First-principles data

We ran RPBE-D3(0) on r2SCAN+rVV10 geometries on single P atom on free-standing 1L h-BN with a four-atom vacancy of one N plus its three first neighbours (remark: barely checked against measurements) and found that its binding energy at the most stable site (relative to the free atom, positive if bound) is 6.81 eV.
We ran rev-vdW-DF2 on r2SCAN+rVV10 geometries on one N atom on free-standing graphene with a four-atom hole (one C and its three neighbours) (remark: barely checked against measurements) and found that its binding energy at the most stable site (relative to the free atom, positive if bound) is 7.95 eV, its formation energy at the deepest site with ½ N2 as reference is -2.84 eV and its energy of the deepest site relative to adsorption on the pristine sheet is -7.17 eV.
We ran RPBE on rescaled r2SCAN geometries on interstitial N paired with F sitting off-centre in the Ru vacancy in ruthenium metal (No. 194) (96-site supercell, F–N distance 3.54 Å, no shared host neighbors, F coordinated by 3 Ru and N by 6 Ru) (remark: not checked against measurements; may include binding to the vacancy beside F; the interaction reaches far, so further shells and periodic images may matter) and found that its E_b (positive if bound) is 0.357 eV.
When the Ti_Al-O_i pair in aluminum (No. 225) (cell with 108 lattice sites, defect–defect distance 3.48 Å, 2 bridging host atoms, O 4-fold coordinated to Al) is calculated with RPBE on rescaled r2SCAN geometries (remark: not checked against measurements; the interaction reaches far, so further shells and periodic images may matter), the E_b (positive if bound) is -0.073 eV.